Computed values

Within r²SCAN, a Zn atom (bonded to 4 O; 3.41 Å from the defect) at interstitial H (charge -1; as a hydroxyl; nearest metals Ga at 2.4 Å, In at 2.6 Å, Ga at 2.7 Å, Ga at 2.9 Å and Zn at 3.1 Å) in InGaZnO4 (amorphous, quench rate = 3 K/ps) (remark: not checked against measurements; a learned potential made the glass; metals trap two of the electrons, and in HSE06 such forms are almost never as stable as charge +1; without the cell's charged background, about 0.2 eV higher per unit of positive charge; with the core hole its sign may differ) is found to have a Zn 1s XPS binding energy shift (initial-state approximation) referenced to the mean of all Zn sites in the defect-free film of 0.06 eV and an initial-state Zn 1s core-level binding energy shift relative to the same atom in the defect-free structure of -0.10 eV.